Simulation summary

1. MoS2Se2Ta (Pmc2_1, no. 26): r2SCAN+D3(BJ) density of states within about 0.4 eV of the Fermi level 0.456 states/eV per atom
2. Hf2MoN2Ti (Amm2, no. 38), sulfur substitutional on nitrogen (next to 4 Hf, 1 Mo and 1 Ti), 1/8 substitution: HISS density of states within about 0.4 eV of the Fermi level 0.366 states/eV per atom